rev-vdW-DF2//r2SCAN+rVV10 predicts that the reaction O-H* + Hf(MeCp)2Me(OMe) → O-Hf(MeCp)2Me* + MeOH (Hf(MeCp)2Me(OMe) = methoxo(methyl)bis(methylcyclopentadienyl)hafnium) on a-MoO3 with 4.1 OH/nm² (Mo native oxide model) (supercell area of 1.46 nm²) (remark: r2SCAN+rVV10 missed its lab check on barriers; from a constrained structure, not a true saddle; one patch of a glass that a learned potential made) has a transition-state energy (relative to the separated reactants) of -0.83 eV.
ωB97M-V//ωB97X-D3(BJ) predicts that gaseous CoF(OH)⁺ (cation of: fluoro(hydroxo)cobalt) has a ground-state spin multiplicity of 5.
DFT (PBEsol) gives wz-ZnO ((0001) film, equibiaxial strain -3% (tensile positive)) (remark: not checked against measurements) a static permittivity perpendicular to c (at fixed strain) of 9.67 and a static permittivity along c (at fixed strain) of 10.27.
hybrid DFT (HSE06) gives a tungsten substitutional on titanium (W_Ti) in rutile (TiO2) (charge +1, spin 1/2, about D2h symmetry, nucleus: Ti with 6 O at 1.93 to 1.99 Å, 2.98 Å from the atom with the most spin, mean of 2 alike) (remark: not checked against measurements) a quadrupole coupling eQVzz/h of ⁴⁷Ti of -14.8 MHz and a field-gradient asymmetry η of 0.75.
r2SCAN on r2SCAN+rVV10 geometries gives a free-standing (101) film of 6 cation layers cut from tetragonal (P42/nmc) HfO2 (indexed on a 3.6 × 3.6 × 5.2 Å cell, bare, doped with 2 Gd for Hf and 1 O vacancy per 45 Å² cell, dopants in the second cation layer) (remark: not checked against measurements; the doped film is only metastable) a solution energy (taking up bixbyite Gd2O3 and giving off monoclinic HfO2) of -0.718 eV per Gd and a change on doping in the vacuum-level step (face near the dopants minus far face) of -1.22 eV.
RPBE//r2SCAN+rVV10 gives the removal of one surface atom as Cu(g) on copper (100) surface, bare before adsorption, with 3.9 × 10¹⁴ N atoms/cm² adsorbed (cell area 1.01 nm²) (remark: not checked against measurements; an upper bound) a removal energy (at the easiest site found, with any ligands taken from the surface) of 3.44 eV.
scalar-relativistic ωB97M-V predicts that the oxygen–selenium neutral-atom pair in isolation (classical trajectories on the repulsive branch of the lowest potential curve found, at the stated c.m. energy) (remark: not checked against measurements) has a momentum-transfer cross section (at 100 eV) of 2.50 Å², a momentum-transfer cross section (at 300 eV) of 1.50 Å², a momentum-transfer cross section (at 1000 eV) of 0.701 Å² and a momentum-transfer cross section (at 3000 eV) of 0.313 Å².
DFT (r2SCAN) gives InGaZnO4 (R3m) with W on 25% of the Ga sites (3.1×10²¹ cm⁻³) (crystal with Ga and Zn in separate layers, periodic array of neutral dopants, at the undoped r2SCAN lattice, site symmetry m) (remark: not checked against measurements; another form is close in energy, and other methods may prefer it) a mean linear lattice strain if the cell were freed of 0.873 %, a lattice strain along c if the cell were freed of 0.620 %, a lattice strain perpendicular to c if the cell were freed of 1.000 %, a linear lattice strain per dopant density of 2.85 Å³ and a calculated change in the band gap from the dopants' lattice strain alone of -0.095 eV.
LDA + Kubo-Greenwood on PBEsol geometries predicts that atomic site-swapping disorder in RhAl (Pm-3m, #221) (direction-averaged, atomic motion neglected, long-range order 0.00, ordered limit 1, random limit 0) (remark: not checked against measurements; the lattice partly rebuilt itself on relaxing; a cell changed shape, which a film might not allow; not fully relaxed) has a residual resistivity of 165 μΩ cm.
harmonic transition-state theory on r2SCAN+rVV10//rev-vdW-DF2 gives the reaction BC* → B* + C* on Ir(211) (remark: the same calculation in rev-vdW-DF2 missed its lab check on barriers) a log10 of the forward rate constant in s⁻¹ (200 °C) of 4.8, a log10 of the forward rate constant in s⁻¹ (300 °C) of 6.3, a log10 of the forward rate constant in s⁻¹ (400 °C) of 7.2 and a log10 of the backward rate constant in s⁻¹ (300 °C, per site at unit coverages) of 2.2.
PBEsol + Boltzmann transport with a constant mean free path predicts that LuOs2Si2 (I4/mmm, #139) (DFT-r2SCAN optimised crystal structure) (remark: the same calculation in r2SCAN missed its lab check) has an apparent carrier density from the size of the mean Hall coefficient at 295 K of 3.39 ×10²² cm⁻³ and a Hall mobility at 295 K per nm of mean free path of 1.58 cm²/(V s).
B3LYP-D4/C-PCM gives the fourth transition state in the aqueous cleavage of the Si-O bond of Si(OH)2-O in the ring Si(OH)2O(Si(OH)2O)3 (a cluster model of SiO2) by water (3 further explicit waters, in pure water, associative path; at this point: Si-O breaks) a Si-O distance (bond to the leaving group) of 2.198 Å and a magnitude of the imaginary frequency of 87 cm-1.
ωB97M-V//ωB97X-D3(BJ) gives gaseous iPr-amd (name: the neutral radical of the N,N'-diisopropylacetamidinato ligand) a N 2p share of the extra electron's orbital in the relaxed anion of 88 %, a C 2p share of the extra electron's orbital in the relaxed anion of 6 % and a root-mean-square radius of the extra electron's orbital in the relaxed anion of 1.8 Å.
transition-state theory on rev-vdW-DF2//r2SCAN+rVV10 predicts that (cyclopentadienyl)tris(dimethylamido)hafnium adsorbed on a full inhibitor layer of octylphosphonic acid (bound by OctPO3H2 → PC8H18O3* + ½ H2; 5.4 per nm²), less one molecule per cell, on clean W(110) (1.48 nm² supercell, gas pressure 10 Pa) (remark: not checked against measurements; the reference layer relaxed to a lower form; with estimated vibrations) has a log10 of the equilibrium fractional coverage by the intact molecule, ignoring reactions (250 °C) of -10.2.
ωB97M-V//ωB97X-D3(BJ) gives the gas-phase dissociation AlH3(NCMe)⁺ → AlH3⁺ + MeCN (NCMe: acetonitrile) (remark: not checked against measurements) a dissociation energy at 0 K of 2.74 eV.
r2SCAN+rVV10//rev-vdW-DF2 predicts that the surface reaction CH3N(C)CH2* + O* ⟶ CH3N(C)CH* + OH* on the Ru(0001) slab (remark: not checked against measurements) has a reaction energy (each species adsorbed separately) of 0.69 eV.